Simulation summary

With r2SCAN meta-GGA, we obtain for a Zn atom (bonded to 4 O; to 5 O without the defect; 3.74 Å from the defect) at an O vacancy (charge +2; the missing O was bonded to 2 Ga and 1 Zn; nearest metals Ga at 2.0 Å, Ga at 2.3 Å, Ga at 2.6 Å, Zn at 2.7 Å and In at 3.4 Å) in amorphous In-Ga-Zn oxide (In:Ga:Zn = 1:4:1) (remark: not checked against measurements; a learned potential made the glass; includes a lasting rearrangement of the glass; without the cell's charged background, about 0.2 eV higher per unit of positive charge; with the core hole its sign may differ) an initial-state Zn 1s binding-energy shift (relative to its element's mean in the defect-free film) of 0.42 eV and an initial-state Zn 1s binding-energy shift (relative to the same atom without the defect) of 0.23 eV.